First-principles data

Calculations on a shorted capacitor of tetragonal (P4mm) PbTiO3 (001) between SrO-ended SrRuO3(001) electrodes (13 cation planes thick, ending in TiO2, cubic perovskite SrRuO3 strained to fit the film, abrupt single-domain model, polarity named as it started, planes counted from the interface that the polarization points away from) with r2SCAN+rVV10 (remark: not checked against measurements; the film lost most of its polarization as it relaxed) yield a mean cation Bader charge in cation plane 13 of 2.31 e.
Calculations on the reaction Mo(MeCp)(CO)2(NO) → O* + C8H7MoNO2* (Mo(MeCp)(CO)2(NO) = dicarbonyl(methylcyclopentadienyl)(nitrosyl)molybdenum) at a full inhibitor layer of acetylacetone (enol) (bound by Hacac → C5H7O2* + ½ H2; 2.7 per nm²) on clean (110) surface of tungsten (surface cell area 1.48 nm², p = 10 Pa) with transition-state theory on r2SCAN+rVV10 (remark: not checked against measurements; a spectator ligand has slipped on or left its metal; from a constrained structure, not a true saddle; the top may be a constrained point on the way into the layer; with estimated vibrations) yield a log10 of the net rate per site in s⁻¹, ignoring competing reactions (150 °C) of -7.5, a log10 of the net rate per site in s⁻¹, ignoring competing reactions (250 °C) of -7.0 and a log10 of the net rate per site in s⁻¹, ignoring competing reactions (350 °C) of -6.6.
With HSE06, we obtain for the Sn_W-V_S defect pair in a free-standing 2H-WS2 monolayer (remark: such values missed their lab check) a transition level above valence band (+1/0) of 0.19 eV, a transition level below conduction band (+1/0) of 2.17 eV, a transition level relative to the vacuum level (+1/0) of -5.93 eV, a transition level above valence band (0/-1) of 1.16 eV, a transition level below conduction band (0/-1) of 1.20 eV and a transition level relative to the vacuum level (0/-1) of -4.95 eV.
With r2SCAN ΔSCF, we obtain for an In atom (with a share of the trapped electrons; neighbours O at 2.10, 2.19, 2.34 and 2.63 Å; nearest metal Zn at 2.86 Å; 2.0 Å from the defect) at an O vacancy holding one H (charge -1; as H on metal; the missing O was bonded to 1 In, 2 Ga and 1 Zn; nearest metals Zn at 1.6 Å, In at 2.0 Å, Ga at 2.3 Å, In at 3.2 Å and Ga at 3.4 Å) in InGaZnO4 (amorphous, low density, 5.24 g/cm³) (remark: not checked against measurements; a learned potential made the glass; it may ionize in a larger cell; metals trap two of the electrons, and in HSE06 such forms are almost never as stable as charge +1; without the cell's charged background, about 0.2 eV higher per unit of positive charge) a core-level In 3d binding-energy shift (relative to its element's mean in the defect-free film) of -0.90 eV.
Calculations on the gas-phase ion-pair formation e⁻ + InMe2(NH3) → InMe(NH3)⁺ + CH3⁻ + e⁻ with PBE0-D3(BJ)//ωB97X-D3(BJ) (remark: not checked against measurements) yield a thermochemical threshold energy at 0 K of 7.81 eV.
Calculations on a free-standing (101) film of 7 cation layers cut from polar orthorhombic (Pca21) ZrO2 (polar axis c, bare) with one-shot HSE06 on r2SCAN+rVV10 orbitals and geometries (remark: not checked against measurements; includes the effect of the field from its faces' net charge; it may have no barrier to the lower form; only metastable) yield an excess energy per surface area (mean of both faces, relative to the crystal) of 1.770 J/m² and an energy relative to the bulk monoclinic (P21/c) phase of 647.5 meV per cation.
With ωB97M(2)//PBE0-D3(BJ), we obtain for the gas-phase reaction MnCl(CO)5 → Mn(CO)5 + Cl a bond dissociation enthalpy at 298 K of 303.4 kJ/mol.
With transition-state theory on rev-vdW-DF2//r2SCAN+rVV10, we obtain for the reaction O-[C5H13O2Si]* + HfCp2Me2 → O-Hf(C5H5)2Me* + [C5H13O2Si]Me (HfCp2Me2 = bis(cyclopentadienyl)dimethylhafnium) at a full inhibitor layer of trimethoxy(propyl)silane (bound by Si(nPr)(OMe)3 + H* → SiC5H13O2* + CH4O; 2.8 per nm²), less one molecule per cell, on amorphous SiO2 surface bearing 4.1 OH groups per nm² (surface cell area 1.45 nm², p = 10 Pa) (remark: not checked against measurements; a higher saddle may lie on the way; from a constrained structure, not a true saddle; one patch of a glass that a learned potential made; the slab has a lower form; with estimated vibrations) a log10 of the net rate per site in s⁻¹, ignoring competing reactions (150 °C) of -24.7, a log10 of the net rate per site in s⁻¹, ignoring competing reactions (250 °C) of -20.6 and a log10 of the net rate per site in s⁻¹, ignoring competing reactions (350 °C) of -17.7.
Calculations on wurtzite-type GaN with lanthanum substituted on 8.33% of the cation sites ((0001) thin film, in-plane biaxial strain +2%, one Ga44La4N48 quasirandom supercell, homogeneous ferroelectric switching along the path through the planar h-BN-like configuration) with r2SCAN+rVV10 (remark: this method missed its lab check; real films switch at far lower fields) yield an intrinsic coercive field from the path's steepest slope (forward) of 35.8 MV/cm and an intrinsic coercive field from the path's steepest slope (backward) of 35.6 MV/cm.
With RPBE//r2SCAN+rVV10, we obtain for H2 adsorbed on a full inhibitor layer of hexamethyldisilazane (bound by SiMe3(NHSiMe3) → Si2C6H18N* + ½ H2; 1.7 per nm²) on clean TiN(100) (1.78 nm² supercell) (remark: r2SCAN+rVV10 missed its lab check on layers' densities and losses) a molecular adsorption energy (negative if bound) of 0.01 eV.
With r²SCAN, we obtain for an O atom (bonded to 3 Ga; 2.46 Å from the defect) at an O vacancy holding one H (charge -1; as H on metal; the missing O was bonded to 3 Ga; nearest metals Ga at 1.3 Å, Ga at 1.6 Å, Ga at 2.6 Å, Ga at 3.5 Å and Ga at 3.5 Å) in non-crystalline Ga2O3 (remark: not checked against measurements; a learned potential made the glass; metals trap two of the electrons, and in HSE06 such forms are almost never as stable as charge +1; without the cell's charged background, about 0.2 eV higher per unit of positive charge; with the core hole its sign may differ) an initial-state O 1s binding-energy shift (relative to its element's mean in the defect-free film) of -0.67 eV and an initial-state O 1s binding-energy shift (relative to the same atom without the defect) of -0.02 eV.
With transition-state theory on r2SCAN+rVV10, we obtain for the reaction HfCp(NMe2)3 → Hf(C5H5)(NMe2)2* + NMe2* (HfCp(NMe2)3 = (cyclopentadienyl)tris(dimethylamido)hafnium) at a full inhibitor layer of acetylacetone (enol) (bound by Hacac → C5H7O2* + ½ H2; 2.7 per nm²) on clean (111) surface of copper (surface cell area 1.48 nm², p = 10 Pa) (remark: not checked against measurements; a structure isn't fully relaxed; from a constrained structure, not a true saddle; the final products' energy is unknown; the inhibitors move aside, over an unknown barrier; with estimated vibrations) a log10 of the net rate per site in s⁻¹, ignoring competing reactions (150 °C) of -23.9, a log10 of the net rate per site in s⁻¹, ignoring competing reactions (250 °C) of -20.4 and a log10 of the net rate per site in s⁻¹, ignoring competing reactions (350 °C) of -18.0.
Calculations on the reaction H2* → 2 H* on Ru(0001) precovered with 2.5 (Cp) per nm² (1.59 nm² cell) with r2SCAN+rVV10//rev-vdW-DF2 (remark: the same calculation in rev-vdW-DF2 missed its lab check on clean surfaces' barriers; an adsorbed state may be short-lived; the top lies below the separated reactants or products) yield an activation barrier from the adsorbed reactant of -0.04 eV.
Calculations on the etch step *NH + HBr(g) → Br (on 1 Ga) + *NH-H (HBr splitting its H-Br bond; once the site has reacted with 1 HBr) on clean GaN(10-10) surface (0.99 nm² surface cell) with r2SCAN+rVV10 (remark: not checked against measurements) yield an activation barrier (from the adsorbed state) of 0.43 eV, a transition-state energy (relative to the separated reactants) of -0.10 eV and a reverse barrier of 1.64 eV.
Calculations on (Mg, Hf)-codoped AlN in the rocksalt structure (8.33% and 8.33% of cation sites, respectively) (stress-free, Al40Mg4Hf4N48 SQS supercell, one configuration) with HSE06 on r2SCAN+rVV10 geometries (remark: this method missed its lab check) yield a theoretical band gap (counting any defect levels) of 3.4 eV.
Calculations on the band of the Si-H stretch of SiH2 bonded to two Si (2 modes per cell) at the reacting site after the step Si2H6(g) → Si2H5* + H* (at two bonded surface atoms (bare Si and bare Si)) on Si(110) covered with hydrogen except at the reacting site (cell area 1.3 nm²) with r2SCAN+rVV10 (remark: the product may have lower forms) yield a mean length of the stretching bonds of 1.492 Å and a Cartesian force constant between the bond's two atoms (along the bond) of 16.0 eV/Å².
With one-shot HSE06 on r2SCAN+rVV10 orbitals and geometries, we obtain for a freestanding (-111)-oriented monoclinic Hf0.5Zr0.5O2 (P21/c) thin film with a thickness of 6 cation layers (Hf and Zr in alternate planes, bare, doped with 1 Ti for Hf per 44 Å² cell, dopants in the outermost cation layer) (remark: the same calculation in r2SCAN+rVV10 missed its lab check) a segregation energy from the film's middle (negative if favorable) of -0.290 eV per Ti.
Calculations on an orthorhombic (Pca2_1) Hf0.5Zr0.5O2(001) ferroelectric capacitor with Mo(110) electrodes at zero bias (8 cation planes thick, ordered alloy, bcc Mo strained to fit the film, abrupt single-domain model, polarization counted from cubic fluorite, with 1 O removed for each outermost cation at its top interface, polarized toward the top interface, planes counted from the interface that the polarization points away from) with r2SCAN+rVV10 (remark: not checked against measurements) yield an out-of-plane polar cation-anion offset in cation plane 2 of 0.22 Å, an out-of-plane polar cation-anion offset in cation plane 3 of 0.24 Å, an out-of-plane polar cation-anion offset in cation plane 4 of 0.24 Å, an out-of-plane polar cation-anion offset in cation plane 5 of 0.24 Å, an out-of-plane polar cation-anion offset in cation plane 6 of 0.23 Å and an out-of-plane polar cation-anion offset in cation plane 7 of 0.22 Å.
With r²SCAN, we obtain for an O atom (bonded to 4 In; 2.70 Å from the defect) at interstitial H (charge -1; as a hydroxyl; nearest metals Zn at 2.5 Å, In at 2.6 Å, In at 2.7 Å, Zn at 2.8 Å and In at 2.8 Å) in amorphous indium-zinc oxide (1:1 In:Zn) (remark: not checked against measurements; a learned potential made the glass; it may ionize in a larger cell; metals trap two of the electrons, and in HSE06 such forms are almost never as stable as charge +1; includes a lasting rearrangement of the glass; without the cell's charged background, about 0.2 eV higher per unit of positive charge; with the core hole its sign may differ) an initial-state O 1s binding-energy shift (relative to its element's mean in the defect-free film) of 0.40 eV and an initial-state O 1s binding-energy shift (relative to the same atom without the defect) of -0.14 eV.
Calculations on a free pair of neutral helium and tungsten atoms (lowest-energy state found, with respect to the isolated atoms) with scalar-relativistic PBE0 (remark: not checked against measurements; lacks spin-orbit coupling, which matters here) yield an interaction energy (0.6 Å apart) of 142.5 eV, an interaction energy (0.7 Å apart) of 84.69 eV, an interaction energy (0.8 Å apart) of 52.39 eV, an interaction energy (0.9 Å apart) of 33.23 eV, an interaction energy (1 Å apart) of 21.15 eV and an interaction energy (1.1 Å apart) of 13.42 eV.
With PBEsol on r2SCAN+rVV10 geometries, we obtain for a short-circuited metal-insulator-metal stack (metal: Rh(110), insulator: wurtzite Al0.67Sc0.33N(0001)) (MFM stack with abrupt interfaces, single-domain FE of 8 cation layers, lower-fraction cation in ordered zigzag chains, FCC rhodium strained to the FE lattice) (remark: not checked against measurements; the electrode is strained by up to 5.0%) an out-of-plane electric field in the film (negative if it opposes the polarization) of -4.8 MV/cm.
With r2SCAN+rVV10, we obtain for the ligand transfer F* + BCl3 → Cl* + BFCl2, which hands Cl to a top Al atom (originally bonded to 6 F; already with 2 Cl in place of as many F) on six-coordinate site of α-AlF3(01-12) (1.92 nm² surface cell) (remark: not checked against measurements) an adsorption energy before reaction (negative if bound) of -1.10 eV and a reaction energy (from the separated reactants to the adsorbed products, before desorption) of 1.61 eV.
With r²SCAN, we obtain for Rh_Hf in ordered Hf0.5Zr0.5O2 [#7] (ordered alloy, lowest-energy configuration for each charge state) (remark: the supercell may bias an open shell's anisotropy; not checked against measurements) a lowest principal value of the elastic dipole (positive if it expands the crystal) (charge 0) of -4.6 eV, a middle principal value of the elastic dipole (positive if it expands the crystal) (charge 0) of -1.4 eV and a highest principal value of the elastic dipole (positive if it expands the crystal) (charge 0) of 4.5 eV.
Calculations on B in place of one Ti atom in the top plane of the Ti(0001) surface with RPBE on rescaled rev-vdW-DF2 geometries (remark: the same calculation in rev-vdW-DF2 missed its lab check on pure metals; magnetic, but relaxed without spin) yield a substitution energy (B taken from gaseous BH3 minus 3/2 H2, Ti returned to solid Ti) of -0.76 eV and a segregation energy (from the like site 4.5 Å deep, negative if this site is favored) of -0.62 eV.
With HSE06 on r2SCAN+rVV10 geometries, we obtain for polar orthorhombic (Pca21) HfO2 with Be on 3.12% of the cation sites and compensating vacancies on 1.56% of the O sites (stress-free, one quasi-random Hf31BeO63 cell, lowest unconstrained path found for polarization reversal in 32 formula units) (remark: not checked against measurements) a switching barrier of 43.7 meV per formula unit.
With CCSD(T)//ωB97X-D3(BJ), we obtain for gaseous Fe(CO)4 (name: tetracarbonyliron) (remark: not checked against measurements; spin-contaminated) an anion vertical detachment energy of 2.96 eV.
With DD-PBE0 on r2SCAN geometries, we obtain for an extra Cd atom in hydrogenated amorphous silicon nitride (SiN:H) with 20% H (mean over cells' lowest sites) (remark: not checked against measurements; the glass is a bond-switching model) a transition level above valence band (+2/0) of 2.67 eV.
Calculations on the reaction O(surface) + Cl2(g) → 2 Cl(surface) + 1/2 O2(g) on initially bare α-Al2O3(0001), after replacing 2.9 O per nm² by 2 Cl each (1.37 nm² cell) with HSE06//r2SCAN+rVV10 (remark: not checked against measurements) yield a mean reaction energy (from zero up to this coverage) of -0.70 eV.
Calculations on the initial uptake of dicarbonyl(cyclopentadienyl)(ethyl)ruthenium with no inhibitor on bare Ru(0001) vs. a-TiO2 (4.1 OH/nm²) (under 10 Pa of precursor) with transition-state theory on optB88-vdW//r2SCAN+rVV10 (no better than guessing on published processes) (remark: r2SCAN+rVV10 missed its lab check on sticking probabilities; first steps on ideal surfaces, not a film's selectivity; one patch of a glass that a learned potential made; this approach missed its lab check on selectivity; uptake on Ru(0001) may be too high) yield a log10 of the uptake rate on Ru(0001) over that on TiO2 (150 °C) of 4.3, a log10 of the uptake rate on Ru(0001) over that on TiO2 (250 °C) of 4.6 and a log10 of the uptake rate on Ru(0001) over that on TiO2 (350 °C) of 4.7.
With harmonic transition-state theory on RPBE//rev-vdW-DF2, we obtain for the reaction Ir(acac)(CO)2* → Ir(acac)(CO)* + CO* on Ir(211) (acac: acetylacetonate) a log10 of the forward rate constant in s⁻¹ (200 °C) of 12.9, a log10 of the forward rate constant in s⁻¹ (300 °C) of 12.9, a log10 of the forward rate constant in s⁻¹ (400 °C) of 12.9, a log10 of the backward rate constant in s⁻¹ (300 °C, per site at unit coverages) of 6.4 and a log10 of the reaction probability per collision from the gas (300 °C) of 0.0.
With r2SCAN+rVV10, we obtain for a regular Hf-O bond near the interface of HfO2/nitrided SiO2 on Si(001) (1.1 Å into the amorphous SiO2 from interface 2, the first interface of SiO2 with HfO2, total charge 0, reaction: Hf-O + H2O → Hf-OH + H-O) (remark: one path at one site in one model; the end is hardly a minimum; not checked against measurements) an energy of the final state relative to the neutral site alone and H2O in the gas of 1.46 eV.
With HSE06, we obtain for C on Ga's site in zinc-blende GaP [F-43m] (remark: a charge may not be stable; this method missed its lab check on levels) a zero phonon line (hole capture at charge 0) of 1.18 eV, a relaxation energy (hole capture at charge 0) of 0.83 eV, a mean phonon energy (hole capture at charge 0) of 19 meV, a lower bound on the Huang Rhys factor (hole capture at charge 0) of 44.1 and a classical barrier to nonradiative capture (hole capture at charge 0) of 0.04 eV.